Calculated properties

According to HISS, H_i–V_O in monoclinic HfO2 (O site with 4 Hf ligands, mean bond length 2.20 Å, net spin moment 1 μB when the charge is 0 and 0 μB when it is -1, metastable geometry at charge 0) (remark: one charge is never the lowest (negative U); the host also self-traps holes; such values missed their lab check) has a vertical transition energy for radiative hole capture, initial charge state -1 of 3.77 eV.